First-principles data

orthorhombic PbBiO₂I (lead bismuth oxyiodide) [No. 63] / r2SCAN meta-GGA / net magnetic moment: 0.0 μB per atom
rhombohedral AgGeBr₃ [No. 161] / r²SCAN+rVV10 / net magnetic moment: 0.0 μB per atom
BiAuBr6 [C2/c] / r²SCAN+D4 / net magnetic moment: 0.0 μB per atom
tetragonal TlGaTe₂ (thallium gallium telluride) [No. 140] / r²SCAN+rVV10 / net magnetic moment: 0.0 μB per atom
BaGaH5 [R32] / DFT (PBE) / net magnetic moment: 0.0 μB per atom
SnClF [Pnma] / optB86b-vdW / net magnetic moment: 0.0 μB per atom
tetragonal BeIr₂CaSi [No. 107] / DFT (PBEsol) / net magnetic moment: 0.0 μB per atom
orthorhombic LuB₂C [No. 55] / r²SCAN+rVV10 / net magnetic moment: 0.0 μB per atom
cubic GaZnCuSc [No. 216] / r2SCAN meta-GGA / net magnetic moment: 0.0 μB per atom
Ba2P2S6 [P21/c] / r²SCAN+rVV10 / net magnetic moment: 0.0 μB per atom
orthorhombic K₂PbO₃ (potassium plumbate) [No. 36] / r2SCAN meta-GGA / net magnetic moment: 0.0 μB per atom
rhombohedral ScNaTe₂ [No. 166] / r²SCAN+rVV10 / net magnetic moment: 0.0 μB per atom
α-cadmium sulfate [No. 31] / r²SCAN+rVV10 / net magnetic moment: 0.0 μB per atom
monoclinic Bi₂YO₃Cl₃ [No. 12] / r²SCAN+D4 / net magnetic moment: 0.0 μB per atom
Ca2La2N3 [R-3m] / r2SCAN meta-GGA / net magnetic moment: 0.0 μB per atom
tetragonal SnBeK₂S₄ [No. 121] / r²SCAN+rVV10 / net magnetic moment: 0.0 μB per atom